First-principles data

- rs-MgO (16-f.u. supercell, 6 Mg replaced with Be), quasi-random site occupation (one cell), zero-stress geometry: LDA (remark: not checked against measurements; the rock-salt cell is probably only metastable; the rock-salt cell is far from its ideal form) ΔE vs. 0.625 rocksalt MgO + 0.375 wurtzite BeO 427.0 meV per formula unit